DFT-HSE06 gives a phosphorus substitutional on selenium (next to 2 Sc and 4 Y) in tetragonal ScYSe₂ (space group P4/mmm) (1 in 16) a density of states within about 0.4 eV of the Fermi level of 0.486 states/eV per atom.

PET-OMAD-S (machine-learned potential) predicts that Cd substituting for Hg (4-fold site) in Rb5Hg19 (space group I4/m) (1 in 19) has a substitution energy of 0.27 eV.

DFT-PBEsol gives rhombohedral AlCu₄Pt₃ (space group R3m) an elastic constant C33 of 309.3 GPa, an elastic constant C44 of 50.74 GPa, a Poisson's ratio (Hill average) of 0.342, a longitudinal speed of sound in a polycrystal of 4.622 km/s, a transverse speed of sound in a polycrystal of 2.265 km/s and an elastic Debye temperature of 319.4 K.

DFT (LDA) predicts that a free-standing 2D crystal of monoclinic SnMnS₄ (space group P2/m) (3 layers) has a cleavage energy of 0.32 J/m².

HSE06+D3(BJ) predicts that a neutral vacant zirconium site in trigonal Pt₃Zr₂Se₁₀ (space group P-3m1) (45-atom cell, from the pure elements) (remark: doubtful: it includes the strain energy of another functional's geometry) has a formation energy of 8.73 eV.

DFT (LDA) predicts that hexagonal MoTiN₂ (space group P6₃/mmc) has a density of states within about 0.4 eV of the Fermi level of 0.426 states/eV per atom.

r2SCAN+D3(BJ) gives a free-standing 2D crystal of monoclinic ZrTeS₄ (space group P2/m) (4 layers) a hole mass (harmonic mean over directions) of 0.178 m_e.

BEEF-vdW predicts that a (100)-oriented surface of monoclinic In₂Ag₂Au₃ (space group C2/m) (17.7 Å film) (remark: doubtful: it includes the strain energy of another functional's geometry) has a surface energy of 0.51 J/m².

PET-OMAD-S (machine-learned potential) gives Zn2GeSe4 (space group I-42d) a shear modulus (Hill average) of 18.00 GPa, a Young's modulus (Hill average) of 46.27 GPa, an elastic constant C11 of 42.29 GPa, an elastic constant C12 of 33.17 GPa, an elastic constant C13 of 28.87 GPa and an elastic constant C33 of 58.59 GPa.

Measurements on PbTe (cubic, Fm-3m) find a work function of 5 eV (298 K). DFT-PBEsol predicts that a (110)-oriented surface of rock-salt lead(II) telluride (space group Fm-3m) (6.8 Å film) has a work function of 4.48 eV.

DFT-HSE06 predicts that Ga substituting for Zn in Ba2ZnAs2 (space group C2/c) (1 in 6) has a computed gap between filled and empty levels of 0.000 eV.

PET-MAD-S 1.6 (machine-learned potential) predicts that tetragonal SnRh₁₂Mo₂Ge (space group I4/mmm) has a volume of 14.2 Å³ per atom.

DFT-r2SCAN predicts that monoclinic Ag₈Si (space group C2/m) (remark: doubtful) has a density of states within about 0.4 eV of the Fermi level of 0.254 states/eV per atom.

DFT-PBEsol gives an iron substitutional on nickel in tetragonal Ni₂PtCo (space group P4/mmm) (6.25% Fe) a lattice constant a of 3.608 Å, a lattice constant c of 3.607 Å, a mean distance from the doped site to its 12 nearest neighbours of 2.552 Å and a change in volume per atom of 0.249 %.

r2SCAN+D3(BJ) gives a (110)-oriented surface of tetragonal ZnAg₂Sc (space group P4mm) (4.7 Å film) a surface energy of 1.30 J/m².

DFT-r2SCAN predicts that a neutral vacant arsenic site in trigonal TiBaAs₂O₈ (space group P-3) (36-atom cell, from the pure elements) has a formation energy of 7.81 eV.

HSE12s gives the (11-20) surface of La4InGa3 (space group R-3m) (5.3 Å film) a computed band gap of 0.00 eV.

TM predicts that Nb substituting for V (site 1 of 2) in V3Cr5 (space group Cmmm) (1 in 12) has a density of states within about 0.4 eV of the Fermi level of 0.802 states/eV per atom.

r2SCAN+rVV10 predicts that a copper substitutional on titanium in cubic SnTi₃ (space group Pm-3m) (1 in 24) has a density of states within about 0.4 eV of the Fermi level of 1.298 states/eV per atom.

DD-r2SCANH gives a neutral O vacancy (site 1 of 2) in ScInO3 (space group R3) (40-atom cell) a computed widest gap near the Fermi level of 3.697 eV and a computed gap between filled and empty levels of 3.697 eV.

DFT-HSE06 predicts that a (10-10)-oriented surface of rhombohedral GaAg₂AuLa₄ (space group R-3m) (4.6 Å film) has a computed band gap of 0.00 eV.

DFT-HSE06 predicts that a neutral Cd-on-Zn antisite (site 4 of 4) in Mg3CdZn4S8 (space group P3m1) (64-atom cell) has a computed widest gap near the Fermi level of 2.894 eV and a computed gap between filled and empty levels of 2.894 eV.

DFT-r2SCAN predicts that Al substituting for Zn in Sc4AgZn (space group P4/mmm) (1 in 4) has a density of states within about 0.4 eV of the Fermi level of 1.247 states/eV per atom.

SCAN+rVV10 gives an arsenic substitutional on phosphorus (3-fold site) in trigonal Cu₄Ba₃P₄ (space group P-3m1) (1 in 12) a density of states within about 0.4 eV of the Fermi level of 0.404 states/eV per atom.